Q: What does DFT (r2SCAN) give for a (0001)-oriented rhombohedral PdAu8Zn6 surface (#148) (10.6 Å film)?
A: The mean distance to the nearest neighbour is 2.532 Å, the distance between the film's outermost nuclei is 8.399 Å and the shortest distance between two atoms is 2.467 Å.

Q: What does DFT-PBEsol give for a (100) film of SrMnRhGe2 (about 8 Å thick, with Fe for the outermost Mn)?
A: The mean distance to the nearest neighbour is 2.542 Å, the height between the outermost atoms is 6.548 Å and the distance from a replaced site to the nearest atom of the rest of the film is 2.343 Å.

Task: estimate the DFT (r2SCAN) result for a (010)-oriented orthorhombic RuCrO4 surface (#65) (9.6 Å film) (remark: doubtful).
Answer: mean distance to the nearest neighbour 1.885 Å, distance between the film's outermost nuclei 8.965 Å and shortest distance between two atoms 1.794 Å

Q: What does DFT (r2SCAN) give for a (010)-oriented monoclinic Zr8CN2 surface (#12) (11.5 Å film)?
A: The mean distance to the nearest neighbour is 2.190 Å, the distance between the film's outermost nuclei is 10.87 Å and the shortest distance between two atoms is 2.135 Å.

Task: estimate the DFT (r2SCAN) result for a (0001)-oriented trigonal Co2GaGe2 surface (#164) (18.9 Å film).
Answer: mean distance to the nearest neighbour 2.378 Å, distance between the film's outermost nuclei 17.41 Å and shortest distance between two atoms 2.331 Å

Q: What does DFT-PBEsol give for the (100) surface of In5As3Sb2 (C2/m) (9.3 Å film)?
A: The mean distance to the nearest neighbour is 2.771 Å, the distance between the film's outermost nuclei is 9.889 Å and the shortest distance between two atoms is 2.672 Å.

Q: What does hybrid DFT (HSE06) give for the (110) surface of GaAlNP (Pmc21) (6.1 Å film)?
A: The mean distance to the nearest neighbour is 1.943 Å, the distance between the film's outermost nuclei is 5.597 Å and the shortest distance between two atoms is 1.796 Å.

Q: What does DFT (r2SCAN) give for the (100) surface of Mg2ZnN2 (C2/m) (4.6 Å film)?
A: The mean distance to the nearest neighbour is 2.005 Å, the distance between the film's outermost nuclei is 3.722 Å and the shortest distance between two atoms is 1.958 Å.